Relaxed structures from a DFT study of Li on Zn's site in Zn2SnO4 (P4122)

They can include metastable forms and reference structures, such as a clean host or a free molecule. Learned potentials proposed many of the starting structures, and made any amorphous part.

A periodic cell (LiO64Sn16Zn31, net moment 1 μB), relaxed in HSE06 with forces of up to 0.16 eV/Å left:
112
Lattice="6.133 6.133 -8.6148 6.133 -6.133 -8.6148 -6.133 6.133 -8.6148" pbc="T T T"
Zn 4.715 6.117 -23.717
O 4.578 6.087 -21.662
O 4.546 3.216 -21.64
Zn 6.156 4.724 -21.554
O 7.725 3.195 -21.448
O 2.937 4.561 -19.488
O 6.197 4.562 -19.453
Sn 7.574 3.067 -19.387
O 2.927 1.6 -19.293
O 6.204 1.577 -19.343
O 9.068 1.583 -19.292
O 2.942 7.714 -19.303
Zn 4.574 4.565 -18.3
O 1.57 0.064 -17.287
O 7.715 0.095 -17.286
O 7.706 2.94 -17.329
O 1.597 2.952 -17.322
O 1.579 6.206 -17.282
O 1.587 9.056 -17.327
O 4.552 0.085 -17.177
Li 0.014 1.372 -17.24
Sn 3.022 1.438 -17.226
Zn 6.119 1.396 -17.236
Sn 9.215 1.467 -17.239
O 4.562 6.203 -17.185
Zn 0.007 7.506 -17.237
Sn 3.07 7.574 -17.237
O 10.694 0.058 -17.116
O 4.541 2.924 -17.135
Zn 1.561 4.566 -16.169
Zn 7.679 4.583 -16.152
O 3.182 1.587 -15.16
O 9.315 1.6 -15.172
O 3.208 7.718 -15.175
Zn 4.741 -0.001 -15.086
O -0.118 1.517 -15.075
O 6.048 1.573 -15.124
Sn -1.468 3.073 -15.098
Sn 4.68 3.066 -15.081
Zn -1.38 6.121 -15.075
Zn 4.744 6.132 -15.076
O -0.066 7.686 -15.123
Sn -1.418 9.183 -15.081
O 3.209 -1.583 -14.986
O 9.382 -1.522 -15.001
O -0.067 4.529 -15.025
O 3.199 4.551 -14.979
O 6.053 4.558 -15.029
O -0.061 10.678 -15.024
Zn 1.563 1.533 -13.978
Zn 7.672 1.564 -14.002
Zn 1.568 7.676 -14.001
O 4.555 -2.927 -13.024
O 4.563 -0.07 -12.975
O -1.594 3.213 -13.03
O 4.543 3.2 -13.017
O -1.574 6.066 -12.975
O 4.552 6.058 -12.978
Sn 9.192 -1.451 -12.917
Sn 3.08 -1.448 -12.924
Zn 6.136 -1.38 -12.923
O 1.579 -0.086 -12.868
O 7.721 -0.069 -12.883
Zn -0.006 4.744 -12.921
Sn 3.064 4.688 -12.919
Zn 6.13 4.753 -12.923
O 1.569 6.053 -12.871
O 7.72 -2.918 -12.836
O 1.582 3.193 -12.828
O 7.711 3.208 -12.83
Zn -1.548 1.595 -11.853
Zn 4.582 1.556 -11.846
Zn -1.571 7.688 -11.834
O 2.929 -1.585 -10.865
O -3.201 4.54 -10.861
O 2.936 4.551 -10.854
O 6.195 -4.555 -10.756
O 6.205 -1.561 -10.823
Zn 1.39 -0.003 -10.767
Zn 7.525 -0.004 -10.77
Sn 1.444 3.071 -10.767
Sn 7.578 3.068 -10.77
O 6.19 4.546 -10.815
O 0.073 4.561 -10.814
Zn 1.384 6.138 -10.768
Sn 7.547 -3.08 -10.748
O 0.076 1.572 -10.728
O 2.932 1.588 -10.668
O 6.213 1.569 -10.724
Zn 4.581 -1.564 -9.684
Zn -1.564 4.594 -9.687
Zn 4.584 4.571 -9.676
O 1.574 0.08 -8.665
O 1.591 2.94 -8.707
O 4.559 0.074 -8.556
Zn -0.002 1.381 -8.615
Sn 3.07 1.445 -8.606
O 4.519 -3.181 -8.514
O -1.579 2.93 -8.527
O 4.558 2.928 -8.521
Zn -4.573 4.603 -7.563
Zn 1.546 4.603 -7.563
O -0.073 1.573 -6.514
O 3.194 1.616 -6.548
Sn -1.436 3.071 -6.467
O 3.194 -1.563 -6.362
O -0.061 4.563 -6.419
Zn 1.542 1.552 -5.368
Sn 3.055 -1.424 -4.297
O 1.562 -0.069 -4.248
Zn -1.538 1.556 -3.238
Zn 1.317 0.014 -2.098

A periodic cell (LiO64Sn16Zn31, net moment 1 μB), relaxed in HSE06 with forces of up to 0.22 eV/Å left:
112
Lattice="6.133 6.133 -8.6148 6.133 -6.133 -8.6148 -6.133 6.133 -8.6148" pbc="T T T"
O 6.044 4.586 -23.654
Zn 4.778 6.181 -23.596
O 4.539 3.204 -21.64
O 4.556 6.055 -21.561
O 7.708 3.205 -21.453
Zn 6.134 4.743 -21.535
O 2.91 4.543 -19.478
Sn 7.556 3.076 -19.398
O 6.191 4.565 -19.437
O 2.922 1.593 -19.288
O 6.206 1.573 -19.34
O 9.064 1.599 -19.283
O 2.937 7.707 -19.292
Zn 4.555 4.568 -18.303
O 10.727 0.029 -17.265
O 1.578 0.074 -17.281
O 7.748 0.102 -17.279
O 1.603 2.95 -17.318
O 7.696 2.957 -17.329
O 1.569 6.21 -17.278
O 1.584 9.063 -17.33
O 4.562 0.078 -17.182
Sn 3.035 1.44 -17.218
Zn 6.112 1.392 -17.243
Sn 9.189 1.523 -17.235
O 4.555 6.205 -17.183
Sn 3.062 7.574 -17.231
Li 0.119 1.446 -17.14
O 4.552 2.922 -17.137
Zn 1.565 4.569 -16.169
O 9.371 1.537 -15.189
O 3.208 1.581 -15.155
O 3.2 7.721 -15.172
Zn 4.743 0.001 -15.084
O -0.081 1.566 -15.088
O 6.071 1.571 -15.131
Sn -1.405 3.066 -15.086
Sn 4.689 3.059 -15.086
Zn -1.386 6.136 -15.075
Zn 4.739 6.131 -15.081
O -0.08 7.718 -15.129
Sn -1.442 9.213 -15.083
O 3.203 -1.586 -14.985
O 9.371 -1.528 -15.006
O 3.206 4.55 -14.987
O -0.062 4.578 -15.027
O 6.056 4.559 -15.027
Zn 7.692 1.543 -14.003
Zn 1.546 1.554 -14.004
Zn 1.552 7.684 -14.006
O 4.542 -2.929 -13.024
O 4.562 -0.078 -12.977
O -1.581 3.208 -13.024
O 4.544 3.198 -13.021
O -1.576 6.068 -12.977
O 4.552 6.058 -12.976
Sn 9.191 -1.452 -12.91
Sn 3.066 -1.44 -12.929
Zn 6.132 -1.394 -12.92
O 1.571 -0.076 -12.87
O 7.707 -0.08 -12.881
Sn 3.063 4.689 -12.938
Zn -0.004 4.753 -12.919
Zn 6.135 4.755 -12.932
O 1.574 6.064 -12.869
O 7.711 -2.932 -12.826
O 1.582 3.207 -12.826
O 7.729 3.19 -12.842
Zn 4.581 1.547 -11.858
Zn -1.552 1.571 -11.845
Zn -1.58 7.685 -11.833
O 2.919 -1.585 -10.867
O -3.201 4.529 -10.869
O 2.932 4.545 -10.871
O 6.193 -1.572 -10.821
Zn 1.379 0.002 -10.773
Zn 7.524 -0.014 -10.764
Sn 7.587 3.049 -10.783
Sn 1.437 3.07 -10.772
O 6.204 4.531 -10.84
O 0.079 4.573 -10.81
Zn 1.397 6.141 -10.767
O 6.175 -4.576 -10.713
Sn 7.537 -3.09 -10.74
O 0.073 1.577 -10.717
O 2.933 1.593 -10.672
O 6.206 1.566 -10.724
Zn 4.58 4.441 -9.782
Zn 4.572 -1.556 -9.69
Zn -1.567 4.588 -9.694
O 1.566 0.081 -8.666
O 1.591 2.946 -8.711
O 4.551 0.077 -8.56
Zn -0.011 1.389 -8.616
Sn 3.059 1.445 -8.611
Zn 6.135 1.378 -8.62
O 4.518 -3.183 -8.515
O -1.588 2.931 -8.526
O 4.55 2.925 -8.527
Zn -4.58 4.613 -7.563
Zn 1.551 -1.536 -7.527
Zn 1.554 4.597 -7.546
O 3.192 1.611 -6.555
O -0.077 1.572 -6.514
Sn -1.442 3.069 -6.467
O 3.209 -1.597 -6.374
O -0.068 4.562 -6.42
Zn 1.543 1.546 -5.368
Sn 3.065 -1.44 -4.31
O 1.57 -0.083 -4.254
Zn -1.539 1.558 -3.239
Zn 1.315 0.001 -2.081

A periodic cell (LiO64Sn16Zn31, charge +1), relaxed in DD-RSH-CAM with forces of up to 0.17 eV/Å left:
112
Lattice="6.133 6.133 -8.6148 6.133 -6.133 -8.6148 -6.133 6.133 -8.6148" pbc="T T T"
O 6.009 4.622 -23.669
Zn 4.809 6.236 -23.484
O 4.527 3.212 -21.641
Sn 3.076 4.686 -21.535
Zn 6.143 4.737 -21.521
O 4.557 6.049 -21.512
O 7.689 3.223 -21.445
O 2.986 4.59 -19.47
Sn 7.521 3.098 -19.394
O 6.206 4.593 -19.423
O 2.82 1.563 -19.268
O 6.174 1.593 -19.325
O 8.954 1.632 -19.337
Sn 1.588 3.179 -19.278
O 2.947 7.702 -19.271
Zn 4.621 4.603 -18.252
O 1.614 0.057 -17.26
O 7.855 0.111 -17.299
Sn 9.254 1.567 -17.318
O 1.6 2.913 -17.308
O 7.705 2.949 -17.346
O 1.58 6.214 -17.287
O 1.59 9.049 -17.344
O 4.593 0.085 -17.178
Sn 3.069 1.407 -17.193
Zn 6.17 1.381 -17.226
O 4.564 6.235 -17.154
Zn 0.01 7.546 -17.226
Sn 3.066 7.58 -17.215
O 4.528 2.912 -17.129
Li 0.193 1.436 -17.009
Zn 1.543 4.595 -16.139
O 9.432 1.508 -15.265
O 3.23 1.566 -15.159
O 3.197 7.727 -15.171
Zn 4.761 -0.014 -15.056
O -0.078 1.608 -15.092
O 6.075 1.563 -15.139
Sn 4.699 3.05 -15.083
Sn -1.425 3.097 -15.097
Zn 4.75 6.123 -15.082
Zn -1.408 6.166 -15.072
O -0.105 7.757 -15.134
Sn -1.46 9.245 -15.089
O 3.214 -1.602 -14.959
O 9.345 -1.541 -14.969
O 3.201 4.513 -14.997
O 6.053 4.541 -15.031
O -0.092 4.598 -15.024
Zn 7.715 1.519 -14.029
Zn 1.561 1.552 -13.99
Zn 1.53 7.69 -14.008
O 4.532 -2.966 -13.005
O -1.594 3.215 -13.04
O 4.536 3.187 -13.04
Sn 3.043 4.658 -12.964
O 4.535 6.01 -13.011
O -1.603 6.06 -12.97
Sn 3.061 -1.457 -12.917
Zn 6.134 -1.439 -12.904
O 1.583 -0.087 -12.872
O 4.572 -0.123 -12.949
O 7.714 -0.111 -12.865
Zn 6.136 4.718 -12.939
Zn -0.017 4.752 -12.918
O 1.576 6.048 -12.888
O 1.575 3.204 -12.825
O 7.762 3.161 -12.846
O 7.717 -2.96 -12.72
Zn 4.583 1.538 -11.859
Zn 4.377 7.619 -11.924
Zn -1.572 7.681 -11.854
Zn -1.53 1.589 -11.821
O 2.911 -1.583 -10.874
O -3.193 4.512 -10.871
O 2.929 4.544 -10.91
O 6.251 4.472 -10.877
O 6.229 -1.656 -10.787
Zn 1.412 0.024 -10.768
Zn 7.526 0.016 -10.77
Sn 7.617 3.018 -10.794
Sn 1.448 3.083 -10.773
O 0.094 4.575 -10.815
Zn 1.386 6.154 -10.786
O 0.099 1.597 -10.708
O 2.936 1.617 -10.664
O 6.225 1.556 -10.727
Zn 4.605 4.485 -9.857
Zn 4.554 -1.503 -9.681
Zn -1.544 4.576 -9.683
O 4.836 6.514 -9.3
O 1.586 0.113 -8.661
O 1.592 2.96 -8.722
O 4.554 0.138 -8.563
Zn 0.006 1.414 -8.607
Sn 3.061 1.485 -8.613
O 4.491 -3.094 -8.502
O -1.59 2.926 -8.5
O 4.523 2.993 -8.524
Zn 1.559 -1.53 -7.544
Zn -4.576 4.578 -7.536
Zn 1.561 4.609 -7.543
O 3.194 1.636 -6.563
O -0.083 1.58 -6.491
Sn -1.448 3.06 -6.452
O -0.07 4.538 -6.394
O 3.194 -1.585 -6.346
Zn 1.547 1.533 -5.361
Sn 3.053 -1.445 -4.303
O 1.549 -0.078 -4.191
Zn 1.364 -0.093 -2.028
O -0.519 1.067 -1.716

A periodic cell (LiO64Sn16Zn31, net moment 1 μB), relaxed in DD-RSH-CAM with forces of up to 0.15 eV/Å left:
112
Lattice="6.133 6.133 -8.6148 6.133 -6.133 -8.6148 -6.133 6.133 -8.6148" pbc="T T T"
O 6.031 4.574 -23.641
Zn 4.804 6.193 -23.557
O 4.534 3.203 -21.642
Zn 6.132 4.716 -21.519
O 4.551 6.032 -21.542
O 7.715 3.204 -21.438
O 2.912 4.533 -19.486
Sn 7.571 3.075 -19.393
O 6.209 4.555 -19.429
O 2.924 1.594 -19.28
O 6.226 1.578 -19.335
O 9.059 1.611 -19.274
O 2.938 7.715 -19.282
Zn 4.56 4.577 -18.302
O 1.57 0.095 -17.277
O 7.759 0.111 -17.273
O 1.62 2.954 -17.332
O 7.702 2.961 -17.337
O 1.575 6.23 -17.281
O 1.588 9.067 -17.343
O 4.557 0.096 -17.183
Sn 3.042 1.445 -17.228
Zn 6.117 1.397 -17.242
Sn 9.178 1.543 -17.231
O 4.545 6.225 -17.182
Sn 3.061 7.589 -17.231
Li 0.188 1.565 -17.116
O 4.545 2.92 -17.126
Zn 1.555 4.58 -16.172
O 3.211 1.59 -15.174
O 9.374 1.559 -15.195
O 3.197 7.728 -15.184
Zn 4.733 0.002 -15.082
O -0.086 1.589 -15.094
O 6.052 1.578 -15.131
Sn -1.421 3.076 -15.086
Sn 4.686 3.062 -15.081
Zn -1.396 6.143 -15.074
Zn 4.729 6.134 -15.079
O -0.097 7.728 -15.131
Sn -1.452 9.215 -15.077
O 3.198 -1.594 -14.975
O 9.354 -1.563 -14.98
O 3.205 4.539 -14.983
O -0.081 4.574 -15.032
O 6.038 4.556 -15.028
Zn 1.553 1.549 -14.002
Zn 7.687 1.538 -14.004
Zn 1.542 7.682 -14.006
O 4.532 -2.927 -13.034
O 4.552 -0.096 -12.977
O -1.59 3.208 -13.03
O 4.536 3.199 -13.03
O -1.581 6.048 -12.974
O 4.544 6.036 -12.974
Sn 3.061 -1.451 -12.928
Sn 9.19 -1.463 -12.913
Zn 6.131 -1.403 -12.921
O 1.573 -0.094 -12.872
O 7.713 -0.095 -12.881
Zn -0.004 4.746 -12.919
Sn 3.058 4.678 -12.946
Zn 6.139 4.745 -12.941
O 1.58 6.046 -12.874
O 7.717 -2.93 -12.818
O 1.585 3.205 -12.823
O 7.741 3.188 -12.83
Zn 4.587 1.535 -11.86
Zn -1.547 1.563 -11.839
Zn -1.566 7.679 -11.837
O 2.921 -1.588 -10.878
O -3.199 4.527 -10.878
O 2.928 4.528 -10.895
Sn 7.551 -3.087 -10.752
O 6.211 -1.577 -10.819
Zn 1.39 -0.001 -10.772
Zn 7.529 -0.015 -10.766
Sn 1.442 3.066 -10.774
Sn 7.604 3.05 -10.782
O 6.23 4.528 -10.849
O 0.098 4.564 -10.81
Zn 1.411 6.141 -10.769
O 6.202 -4.56 -10.736
O 0.09 1.581 -10.717
O 2.934 1.602 -10.664
O 6.224 1.58 -10.727
Zn 4.588 4.392 -9.834
Zn 4.58 -1.552 -9.692
Zn -1.556 4.593 -9.692
O 1.569 0.096 -8.665
O 1.601 2.943 -8.725
O 4.464 6.092 -8.659
O 4.544 0.091 -8.565
Zn -0.01 1.401 -8.615
Sn 3.057 1.447 -8.614
Zn 6.133 1.39 -8.618
O 4.519 -3.194 -8.505
O -1.595 2.931 -8.513
O 4.54 2.919 -8.518
Zn -4.592 4.616 -7.558
Zn 1.544 -1.529 -7.527
Zn 1.55 4.593 -7.535
O 3.196 1.61 -6.569
O -0.097 1.581 -6.511
Sn -1.454 3.07 -6.464
O 3.204 -1.6 -6.358
O -0.091 4.556 -6.419
Zn 1.539 1.548 -5.372
Sn 3.066 -1.446 -4.309
O 1.575 -0.095 -4.26
Zn -1.534 1.551 -3.235
Zn 1.34 0.015 -2.096

A periodic cell (LiO64Sn16Zn31, charge -1), relaxed in DD-RSH-CAM with forces of up to 0.12 eV/Å left:
112
Lattice="6.133 6.133 -8.6148 6.133 -6.133 -8.6148 -6.133 6.133 -8.6148" pbc="T T T"
Zn 4.791 6.147 -23.744
O 4.536 3.199 -21.641
O 4.554 6.037 -21.586
Zn 6.128 4.74 -21.54
O 7.725 3.202 -21.434
O 2.923 4.547 -19.494
Sn 7.582 3.067 -19.382
O 6.22 4.554 -19.431
O 2.932 1.604 -19.279
O 6.223 1.581 -19.343
O 9.059 1.596 -19.291
O 2.936 7.724 -19.284
Zn 4.57 4.573 -18.308
O 1.597 0.067 -17.291
O 7.714 0.103 -17.284
O 7.721 2.929 -17.341
O 1.638 2.97 -17.342
O 1.579 6.23 -17.278
O 1.592 9.06 -17.339
O 4.552 0.104 -17.179
O 10.667 0.067 -17.17
Li 0.006 1.357 -17.218
Sn 3.029 1.448 -17.225
Zn 6.133 1.404 -17.231
Sn 9.237 1.45 -17.239
O 4.551 6.225 -17.183
Sn 3.065 7.587 -17.236
O 4.542 2.928 -17.121
Zn 1.546 4.572 -16.165
O 3.206 1.596 -15.173
O 9.331 1.601 -15.183
O 3.2 7.729 -15.185
Zn 4.73 0.004 -15.084
O -0.092 1.582 -15.07
O 6.041 1.58 -15.12
Sn -1.43 3.055 -15.096
Sn 4.683 3.068 -15.08
Zn -1.404 6.127 -15.077
Zn 4.735 6.13 -15.077
O -0.098 7.71 -15.123
Sn -1.458 9.199 -15.075
O 3.201 -1.593 -14.973
O 9.328 -1.607 -14.97
O 3.204 4.543 -14.969
O -0.088 4.565 -15.027
O 6.044 4.554 -15.032
O -0.084 10.67 -15.022
Zn 1.534 1.549 -14.008
Zn 7.694 1.549 -14.014
Zn 1.543 7.682 -13.999
O 4.534 -2.927 -13.034
O 4.553 -0.091 -12.972
O -1.593 3.213 -13.03
O 4.538 3.202 -13.028
O -1.58 6.046 -12.966
O 4.549 6.04 -12.978
Sn 3.065 -1.45 -12.926
Zn 6.135 -1.399 -12.922
Sn 9.197 -1.448 -12.925
O 1.581 -0.092 -12.87
O 7.71 -0.087 -12.881
Zn -0.005 4.734 -12.926
Sn 3.065 4.682 -12.921
Zn 6.136 4.739 -12.923
O 1.578 6.042 -12.876
O 7.723 -2.919 -12.819
O 1.596 3.205 -12.816
O 7.726 3.198 -12.822
Zn -1.544 1.552 -11.868
Zn 4.588 1.549 -11.848
Zn -1.564 7.682 -11.834
O 2.926 -1.589 -10.878
O -3.197 4.526 -10.876
O 2.93 4.54 -10.874
O 6.225 -4.551 -10.783
Sn 7.559 -3.077 -10.753
O 6.217 -1.567 -10.821
Zn 1.396 -0.003 -10.77
Zn 7.534 -0.007 -10.77
Sn 1.45 3.073 -10.771
Sn 7.59 3.067 -10.773
O 6.214 4.537 -10.825
O 0.09 4.558 -10.813
Zn 1.401 6.138 -10.764
O 0.094 1.582 -10.723
O 2.93 1.597 -10.662
O 6.229 1.577 -10.725
Zn 4.584 -1.56 -9.683
Zn -1.558 4.603 -9.689
Zn 4.588 4.61 -9.675
O 1.579 0.093 -8.664
O 1.593 2.933 -8.722
O 4.553 0.098 -8.57
Zn -0.001 1.396 -8.616
Zn 6.132 1.4 -8.616
Sn 3.067 1.453 -8.611
O 4.491 -3.16 -8.505
O -1.594 2.933 -8.512
O 4.539 2.928 -8.509
Zn -4.589 4.609 -7.557
Zn 1.562 -1.56 -7.539
Zn 1.556 4.603 -7.544
O 3.195 1.592 -6.563
O -0.095 1.582 -6.51
Sn -1.453 3.072 -6.465
O 3.207 -1.586 -6.352
O -0.092 4.557 -6.42
Zn 1.541 1.552 -5.364
Sn 3.065 -1.449 -4.305
O 1.576 -0.097 -4.261
Zn -1.536 1.549 -3.227
Zn 1.337 0.014 -2.103

A periodic cell (LiO64Sn16Zn31, net moment 1 μB), relaxed in DD-RSH-CAM with forces of up to 0.13 eV/Å left:
112
Lattice="6.133 6.133 -8.6148 6.133 -6.133 -8.6148 -6.133 6.133 -8.6148" pbc="T T T"
O 4.539 3.205 -21.639
Zn 6.129 4.746 -21.55
O 4.56 6.058 -21.627
Sn 3.071 4.686 -21.529
O 7.721 3.206 -21.433
Zn 4.581 7.681 -20.465
O 2.927 4.549 -19.489
Sn 7.578 3.068 -19.383
O 6.217 4.556 -19.434
O 2.927 1.598 -19.278
O 6.219 1.581 -19.338
O 9.061 1.596 -19.299
O 2.936 7.727 -19.281
Zn 4.572 4.576 -18.301
O 1.553 0.096 -17.279
O 7.71 0.104 -17.28
Sn 9.224 1.447 -17.261
O 7.736 2.931 -17.335
O 1.609 2.957 -17.327
O 1.579 6.231 -17.277
O 1.593 9.066 -17.337
O 4.535 0.104 -17.175
O 10.675 0.081 -17.18
Zn 6.12 1.401 -17.234
Sn 3.016 1.451 -17.224
O 4.553 6.227 -17.182
Sn 3.065 7.589 -17.232
O 4.534 2.926 -17.119
Zn 1.554 4.581 -16.169
Zn 7.661 4.592 -16.168
Zn 10.778 -0.081 -15.172
O 3.215 1.59 -15.167
O 9.371 1.585 -15.19
O 3.203 7.73 -15.182
Zn 4.741 0.005 -15.083
O 6.05 1.588 -15.124
Sn 4.688 3.074 -15.081
Zn -1.396 6.149 -15.069
Zn 4.732 6.141 -15.078
O -0.086 7.709 -15.12
Sn -1.45 9.186 -15.069
O 3.194 -1.59 -14.967
O 9.326 -1.604 -14.972
O -0.103 4.542 -15.038
O 3.199 4.536 -14.965
O 6.04 4.564 -15.028
O -0.106 10.69 -15.032
O -0.053 1.579 -14.895
Zn 7.686 1.549 -14.001
Zn 1.554 7.682 -13.997
Zn 1.747 1.546 -13.863
O -1.594 3.197 -13.064
O 4.546 -2.929 -13.033
O 4.548 -0.087 -12.971
O 4.534 3.197 -13.028
O -1.579 6.04 -12.972
O 4.553 6.042 -12.98
Sn 3.079 -1.467 -12.916
Zn 6.141 -1.395 -12.923
O 7.72 -0.084 -12.881
Zn -0.003 4.73 -12.928
Sn 3.071 4.689 -12.919
Zn 6.136 4.744 -12.921
O 1.575 6.036 -12.879
O 7.73 -2.916 -12.814
O 1.593 -0.101 -12.848
O 1.604 3.205 -12.801
O 7.734 3.2 -12.821
Zn 4.6 1.548 -11.837
Zn -1.564 7.682 -11.832
O 2.932 -1.6 -10.87
O -3.198 4.532 -10.876
O 2.931 4.548 -10.869
O 6.227 -4.555 -10.79
Sn 7.566 -3.075 -10.75
O 6.221 -1.57 -10.819
Zn 1.392 -0.004 -10.753
Zn 7.537 -0.005 -10.766
Sn 1.452 3.078 -10.753
Sn 7.588 3.064 -10.77
O 6.218 4.542 -10.824
O 0.086 4.556 -10.818
Zn 1.39 6.139 -10.772
O 0.094 1.588 -10.73
O 2.933 1.603 -10.66
O 6.231 1.576 -10.72
Zn 4.59 -1.553 -9.688
Zn -1.558 4.603 -9.685
Zn 4.587 4.591 -9.684
Li 6.053 -4.853 -8.903
O 1.574 0.099 -8.668
O 1.594 2.935 -8.713
O 4.554 0.09 -8.562
Zn -0.005 1.404 -8.615
Sn 3.069 1.449 -8.609
Zn 6.135 1.399 -8.617
O 4.536 -3.201 -8.504
O -1.592 2.936 -8.513
O 4.54 2.926 -8.506
Zn -4.594 4.614 -7.557
Zn 1.539 4.597 -7.544
O 3.201 1.59 -6.56
Sn 4.614 -3.005 -6.507
O -0.093 1.589 -6.51
Sn -1.456 3.075 -6.467
O 3.169 -1.566 -6.357
O -0.094 4.561 -6.417
Zn 1.538 1.557 -5.365
Sn 3.059 -1.439 -4.301
O 1.576 -0.09 -4.256
Zn -1.537 1.551 -3.246
Zn 1.363 0.008 -2.124

A periodic cell (LiO64Sn16Zn31, net moment 1 μB), relaxed in HSE06 with forces of up to 0.11 eV/Å left:
112
Lattice="6.133 6.133 -8.6148 6.133 -6.133 -8.6148 -6.133 6.133 -8.6148" pbc="T T T"
Zn 4.677 6.061 -23.794
O 4.549 3.207 -21.627
Zn 6.134 4.756 -21.551
O 4.574 6.083 -21.638
Sn 3.07 4.693 -21.532
O 7.717 3.206 -21.445
O 2.928 4.557 -19.479
Sn 7.568 3.068 -19.385
O 6.198 4.562 -19.437
O 2.924 1.592 -19.284
O 6.202 1.577 -19.337
O 9.059 1.587 -19.312
O 2.939 7.719 -19.296
Zn 4.567 4.568 -18.298
O 1.533 0.085 -17.273
O 7.704 0.087 -17.283
Sn 9.222 1.441 -17.263
O 1.587 2.949 -17.309
O 7.725 2.93 -17.328
O 1.575 6.215 -17.278
O 1.585 9.065 -17.325
O 4.535 0.089 -17.172
O 10.684 0.065 -17.189
Sn 3.007 1.442 -17.217
Zn 6.118 1.389 -17.234
O 4.557 6.209 -17.181
Sn 3.066 7.58 -17.232
O 4.537 2.921 -17.129
Zn 1.562 4.575 -16.169
Zn 7.668 4.582 -16.169
O 3.209 1.585 -15.152
O 9.369 1.574 -15.18
O 3.205 7.722 -15.172
Zn 4.751 0.004 -15.081
O 6.066 1.581 -15.123
Sn -1.497 3.115 -15.115
Sn 4.697 3.074 -15.08
Zn -1.38 6.144 -15.068
Zn 4.746 6.141 -15.078
O -0.067 7.702 -15.12
Sn -1.439 9.185 -15.069
O 3.196 -1.582 -14.979
O 9.329 -1.595 -14.984
O -0.079 4.541 -15.036
O 3.2 4.546 -14.977
O 6.058 4.567 -15.028
O -0.083 10.69 -15.028
O -0.043 1.551 -14.925
Zn 7.694 1.559 -14.002
Zn 1.562 7.688 -13.996
Zn 1.717 1.554 -13.878
O 4.555 -2.926 -13.024
O 4.557 -0.068 -12.971
O -1.585 3.201 -13.049
O 4.543 3.199 -13.018
O -1.571 6.061 -12.972
O 4.558 6.06 -12.983
Sn 3.08 -1.455 -12.917
Zn 6.142 -1.381 -12.923
O 7.719 -0.065 -12.879
Zn -0.004 4.741 -12.927
Sn 3.071 4.699 -12.918
Zn 6.135 4.757 -12.922
O 1.568 6.054 -12.879
O 7.72 -2.915 -12.822
O 1.587 -0.085 -12.848
O 1.593 3.21 -12.813
O 7.726 3.204 -12.831
Zn -1.551 1.56 -11.855
Zn 4.59 1.556 -11.837
Zn -1.57 7.69 -11.831
O 2.933 -1.59 -10.857
O -3.2 4.545 -10.864
O 2.928 4.556 -10.859
O 6.205 -4.561 -10.782
O 6.205 -1.563 -10.82
Zn 1.38 -0.004 -10.755
Zn 7.525 -0.003 -10.765
Sn 1.441 3.079 -10.754
Sn 7.578 3.066 -10.769
O 6.202 4.548 -10.827
O 0.065 4.562 -10.819
Zn 1.376 6.138 -10.773
Sn 7.552 -3.076 -10.746
O 0.076 1.58 -10.725
O 2.931 1.594 -10.67
O 6.214 1.571 -10.719
Zn 4.586 -1.563 -9.685
Zn -1.564 4.598 -9.682
Zn 4.581 4.582 -9.686
Li 6.047 -4.86 -8.888
O 1.57 0.081 -8.669
O 1.586 2.932 -8.701
O 4.559 0.07 -8.558
Zn -0.005 1.39 -8.613
Sn 3.07 1.441 -8.608
Zn 6.134 1.386 -8.617
O 4.559 -3.208 -8.516
O -1.583 2.936 -8.524
O 4.551 2.926 -8.515
Zn -4.587 4.607 -7.556
Zn 1.547 4.591 -7.547
O -0.075 1.583 -6.51
O 3.202 1.582 -6.547
Sn -1.444 3.076 -6.466
O 3.173 -1.56 -6.369
O -0.074 4.568 -6.416
Zn 1.545 1.564 -5.365
Sn 3.061 -1.429 -4.302
O 1.572 -0.071 -4.252
Zn -1.544 1.558 -3.248
Zn 1.351 0.009 -2.121
